Calculated properties

We ran GGA-PBE on a neutral vacancy on the tungsten sublattice in NbWAlC (P$\bar{6}$m2, no. 187) (pure-element reservoirs, 32-atom supercell) and found that its formation energy is 1.19 eV.

When a neutral vacancy on the zirconium sublattice (site 2 of 3) in ZrSiC$_{2}$ (P3m1, no. 156) (simulation box of 36 atoms) is calculated with GGA-PBEsol (remark: doubtful: the moment doesn't fit the electron count, so bands are partly filled on this k-mesh), the cell spin magnetic moment is 1.874 Bohr magnetons and the highest spin magnetic moment among all atomic sites is 0.282 Bohr magnetons.

We ran GGA-PBEsol on a (100)-oriented MgCdZnO$_{3}$ surface (Imm2, no. 44) (t$_{film}$ = 6.7 Å) and found that its ionization potential (IP) is 5.58 eV.

We ran CHGNet 0.3.0 (machine-learned potential) on the (010) surface of distrontium germanide (Sr$_{2}$Ge) (Pnma, no. 62) (t$_{film}$ = 10.2 Å) and found that its surface energy per unit area is 0.33 J m-2.